{"formula": "gas-phase AsO2(OH) fragmenting into AsO(OH) and atomic oxygen", "xc": "PBE0-D3(BJ)//ωB97X-D3(BJ)", "remark": "not checked against measurements", "D_0 [eV]": 2.81}
{"formula": "gas-phase reaction B(OMe)3 → BH(OMe)2 + HCHO", "xc": "ωB97M(2)//PBE0-D3(BJ)", "remark": "not checked against measurements", "enthalpy of reaction at 298 K [kJ mol⁻¹]": 206.2}
{"formula": "O vacancy near the amorphous Al2O3/amorphous In3GaZn2O8 interface", "case": "6.6 Å into the amorphous In3GaZn2O8 from interface 2, total charge 0, reaction: the O vacancy + H2 → 2 H on its cations", "xc": "DFT (r2SCAN)", "remark": "one path at one site in one model; the H2 is bound to the site; an end point may not be fully relaxed; more than one step, with one saddle converged; not checked against measurements", "energy of the transition state with respect to the neutral site plus free H2 [eV]": 1.67}
{"formula": "wurtzite Al0.67Sc0.33N with Y on 4.17% of the cation sites", "case": "stress-free, one quasi-random Al30Sc16Y2N48 cell, uniform polarization reversal through the layered hexagonal structure", "xc": "HSE06 on r²SCAN+rVV10 geometries", "calculated energy gap (at the transition state) [eV]": 2.6}
{"formula": "Rh", "sg": "Fm-3m", "case": "randomly placed Si atoms on Rh sites, 2.9 per 100 lattice sites", "xc": "LDA on PBEsol geometries", "DOS at EF [states/(eV atom)]": 1.2}
{"formula": "Sc (single atom) / free-standing pristine 1L 1T-PtSe2", "case": "where it lands, in a periodic sheet of 48 atoms", "xc": "HSE06+rVV10 on r²SCAN+rVV10 geometries", "highest occupied eigenvalue aligned to the electrostatic vacuum potential on the atom's side [eV]": -5.30, "lowest unoccupied level relative to vacuum on the atom side [eV]": -4.39}
{"formula": "gaseous HfF(NMe2)3⁻", "case": "doublet, anion of: tris(dimethylamido)fluorohafnium", "xc": "ωB97X-D3(BJ)", "remark": "the ion is at best metastable", "zero-point energy EZP [eV]": 6.676}
{"formula": "electron-induced loss of a singly charged oxygen cation from gas-phase Zr(O)H2 leaving neutral ZrH2 and 2 free electrons", "xc": "B2GP-PLYP-D3(BJ)//ωB97X-D3(BJ)", "remark": "not checked against measurements", "thermochemical threshold at 0 K [eV]": 21.69}
{"formula": "monoclinic ZrO2", "sg": "P21/c", "case": "interstitial Zr, charge -1, spin 1/2, about C1 symmetry, nucleus: Zr with 6 O at 2.13 to 2.48 Å and 2 Zr at 2.63 to 2.67 Å, part of the defect, 2.67 Å from the atom with the most spin", "xc": "r²SCAN on HSE06 geometries", "Voronoi atomic spin population ρ [electrons]": 0.228}
{"formula": "gallium zinc oxide (amorphous, 1 Ga per 2 Zn)", "case": "O atom (bonded to 2 Ga and 1 Zn; 2.74 Å from the defect) at interstitial H (charge -1; as H on metal; nearest metals Zn at 1.6 Å, Zn at 1.8 Å, Zn at 2.8 Å, Zn at 3.2 Å and Ga at 3.3 Å)", "xc": "LAK on r²SCAN geometries", "remark": "such values missed their lab check; a learned potential made the glass; usually not the lowest form at this charge; includes a lasting rearrangement of the glass", "C_Q (e²qQ/h) of ¹⁷O [MHz]": 4.52}
{"formula": "NiSi(010) (clean surface, Pnma indexing, b = shortest axis)", "case": "surface Si atom (bonded to 4 Ni and Si, and to O of the adsorbate; 0.1 Å above the adsorbate-free surface's top heavy atom) beside adsorbed atomic O, coverage 0.89 per nm²", "xc": "r²SCAN+rVV10", "remark": "the thin slab distorts; the surface is metastable, as it has a lower form; a bond of the surface opens", "smallest bonded Si–Ni distance [Å]": 2.30, "longest Si-Ni bond distance [Å]": 2.43, "r(Si-Si) [Å]": 2.50, "bond length between surface Si and adsorbate O [Å]": 1.70}
{"formula": "gas-phase electron-impact dissociative ionization e + SnH(NH2)2 → Sn(NH2)2⁺ + H + 2e", "xc": "ωB97M-V//ωB97X-D3(BJ)", "remark": "not checked against measurements", "thermochemical threshold at 0 K [eV]": 9.54}
{"formula": "Ge–H bond oxidation in GeH(GeH3)2-H (Ge cluster model) by aqueous HO2⁻", "case": "1 further explicit water, etchant at 1 mol/L, one-step oxidation", "xc": "B3LYP-D4/C-PCM", "remark": "this method missed its lab check; with so few waters the separated reactants lie too high, so the etchant seems too reactive; ωB97M-V's barriers for Ge and SiGe are far above those from measured etch rates", "Gibbs free energy increase at 25 °C between the two points that define the ωB97M-V barrier [kJ mol⁻¹]": 102.7}
{"formula": "gallium zinc oxide (amorphous, 1 Ga per 5 Zn)", "case": "Zn atom (bonded to 4 O; 3.82 Å from the defect) at interstitial H (charge -1; as a hydroxyl; nearest metals Zn at 2.5 Å, Zn at 2.6 Å, Zn at 2.7 Å, Zn at 3.0 Å and Zn at 3.0 Å)", "xc": "DFT (r2SCAN)", "remark": "not checked against measurements; a learned potential made the glass; it may ionize in a larger cell; metals trap two of the electrons, and in HSE06 such forms are almost never as stable as charge +1; without the cell's charged background, about 0.2 eV higher per unit of positive charge; with the core hole its sign may differ", "Zn 1s binding energy shift in the initial-state approximation, relative to the Zn mean in the pristine film [eV]": -0.07, "initial-state ΔBE(Zn 1s) vs. the same atom without the defect [eV]": 0.08}
{"formula": "amorphous InGaZnO4 of low density (5.53 g/cm³)", "case": "O atom (bonded to 1 In, 1 Ga and 2 Zn; 2.50 Å from the defect) at interstitial H (charge -1; as H on metal; nearest metals Zn at 1.7 Å, Ga at 1.8 Å, Zn at 2.2 Å, Ga at 2.9 Å and Ga at 3.1 Å)", "xc": "DFT (r2SCAN)", "remark": "such values missed their lab check; a learned potential made the glass; usually not the lowest form at this charge", "C_Q (e²qQ/h) of ¹⁷O [MHz]": 3.51, "EFG asymmetry parameter η": 0.60}
{"formula": "Al at the hcp Ru Σ13 (31-40)[0001] symmetric tilt boundary", "case": "one solute atom per 0.83 nm²", "xc": "RPBE", "remark": "only its sign in r2SCAN was checked against measurements; the host has moments that may be an artifact", "Rice-Wang ΔW_sep per solute, most favorable free-surface site on either side of the fracture (< 0 embrittling) [eV]": -0.59}
{"formula": "organosilica glass (SiCOH) with Si:CH3 = 3:2 (model composition Si27C18O45H54)", "case": "reaction Si-O + HF → Si-F + H-O of one molecule with one Si-O bond, at one 1.64 Å bond picked for a low transition state, with the attacked Si bonded to 3 O and 1 C, and the leaving O to 2 Si at an angle of 127° to the bond, with the molecule beside it, before it reacts", "xc": "r²SCAN+rVV10", "remark": "the glass is a bond-switching model", "QTAIM charge of the attacked Si center [e]": 3.13, "leaving O Bader charge [e]": -1.62, "Bader charge on the F atom of the molecule [e]": -0.80, "Bader charge of the transferred hydrogen [e]": 0.75}
{"formula": "wurtzite ZnO alloyed with Ca at 4.17% of the cation sites", "case": "stress-free, one quasi-random Zn46Ca2O48 cell", "xc": "DFT-PBEsol", "remark": "the same calculation in r2SCAN+rVV10 missed its lab check", "ε∞,⊥": 5.05, "high-frequency dielectric constant parallel to the c axis": 5.11}
{"formula": "uncharged 180° domain wall in an NbOI2-type monolayer of NbOCl2", "case": "at +2% strain along the metal-oxygen chain axis with the other axis held, started within a pair of chains, two walls per 4 cells", "xc": "DFT-PBEsol", "remark": "not checked against measurements; the wall may be at a saddle, and functionals differ widely", "wall line energy γDW (negative values indicate a preference for stripes) [meV/Å]": 1.48, "wall width (from the steepest gradient between rows) [Å]": 3.0, "maximum polar displacement within a domain as a fraction of the single-domain value": 1}
{"formula": "Sc–Re pair (neutral atoms, isolated)", "case": "lowest electronic state found, relative to the separate atoms", "xc": "scalar-relativistic PBE0", "remark": "not checked against measurements; lacks spin-orbit coupling, which matters here", "pair potential V(r) at r = 1.6 Å [eV]": 3.523, "pair potential V(r) at r = 1.8 Å [eV]": -0.303, "pair potential V(r) at r = 2 Å [eV]": -1.806}
{"formula": "surface reaction SiF2CH3_ads → CH3_ads + SiF2_ads on NbSi2(10-12), Si termination", "xc": "r²SCAN+rVV10//rev-vdW-DF2", "remark": "not checked against measurements", "surface reaction energy ΔE, each adsorbate in its own cell [eV]": 0.01}
{"formula": "the gas-phase dissociative electron attachment e⁻ + TaCl3(OiPr) → TaCl3 + OiPr⁻", "xc": "PBE0-D3(BJ)//ωB97X-D3(BJ)", "remark": "not checked against measurements; a ground state's spin is unsure", "thermochemical threshold at 0 K [eV]": 2.95}
{"formula": "bixbyite In2O3", "sg": "Ia-3, no. 206", "case": "In vacancy, charge +2, spin 3/2, on the In site with 6 O at a mean 2.19 Å, about C2 symmetry, nucleus: In with 6 O at 2.13 to 2.20 Å, 2.17 Å from the atom with the most spin, mean of 2 alike", "xc": "r²SCAN on HSE06 geometries", "remark": "a lower, rearranged state exists; the state is in doubt; the ground state is unsure", "CQ(¹¹⁵In) [MHz]": -113, "Voronoi atomic spin population ρ [electrons]": -0.004}
{"formula": "gas-phase reaction of CuCl with HCl giving the oxidative-addition product CuHCl2", "xc": "CCSD(T)//ωB97X-D3(BJ)", "remark": "the same calculation in ωB97M-V missed its lab check on activation energies; its basis overbinds saddles with such heavy atoms, so the barrier is probably too low", "transition-state enthalpy relative to the separated reactants at 298 K for the triplet pathway [kJ mol⁻¹]": 251.1}
{"formula": "CCCC/Ir(211)", "xc": "r²SCAN+rVV10//rev-vdW-DF2", "remark": "the same calculation in rev-vdW-DF2 missed its lab check", "formation energy ΔEf with respect to gaseous CH4 and H2 [eV]": 6.34}
{"formula": "Mg–Zn pair (neutral atoms, isolated)", "case": "lowest electronic state found, relative to the separate atoms", "xc": "scalar-relativistic PBE0", "remark": "not checked against measurements", "pair potential V(r) at r = 0.5 Å [eV]": 716.0, "pair potential V(r) at r = 0.6 Å [eV]": 415.7, "pair potential V(r) at r = 0.7 Å [eV]": 254.4, "pair potential V(r) at r = 0.8 Å [eV]": 153.7, "pair potential V(r) at r = 0.9 Å [eV]": 93.43, "pair potential V(r) at r = 1 Å [eV]": 58.75}
{"formula": "gas-phase ion-pair formation e⁻ + SiMe(OH)3 → Si(OH)3⁺ + CH3⁻ + e⁻", "xc": "r²SCAN-D4//ωB97X-D3(BJ)", "remark": "not checked against measurements", "thermochemical threshold at 0 K [eV]": 10.78}
{"formula": "gas-phase reaction of RhCl(CO) with CH3OH giving the oxidative-addition product RhH(CH3O)Cl(CO)", "xc": "r²SCAN-D4//ωB97X-D3(BJ)", "remark": "the same calculation in ωB97M-V missed its lab check on activation energies", "298 K activation enthalpy for the singlet channel measured from the separated-reactant asymptote [kJ mol⁻¹]": -15.2}
{"formula": "CrB-type ZrPt", "case": "r2SCAN structure, axes a < c < b", "xc": "r²SCAN+SOC + Boltzmann transport with a constant mean free path", "remark": "the same calculation in r2SCAN missed its lab check; the lattice has imaginary phonons at 295 K in one or more functionals", "nH(295 K) from the magnitude of the mean Hall coefficient [×10²² cm⁻³]": 2.89, "μ_Hall/ℓ (T = 295 K, MFP ℓ in nm) [cm²/(V s)]": 1.10}
{"formula": "wurtzite GaN co-doped with Sr (16.7% of cation sites) and Ge (16.7% of cation sites)", "case": "stress-free, one quasi-random Ga32Sr8Ge8N48 cell", "xc": "r²SCAN+rVV10", "effective coordination number of nitrogen": 3.3, "mean N bond length [Å]": 1.944}
{"formula": "alpha-Ge", "case": "substitutional Mn", "xc": "hybrid DFT (HSE06)", "remark": "a further charge may be stable; this method missed its lab check", "highest thermodynamically stable charge state [e]": 0.00}
{"formula": "bare GaSb(110) surface", "case": "reaction Sn (adatom) + Ga (top layer) → Sn (top layer) + Ga (adatom) (an adatom's exchange into the top layer), 1.58 nm² cell", "xc": "r²SCAN+rVV10", "remark": "not checked against measurements", "energy of reaction [eV]": -0.10}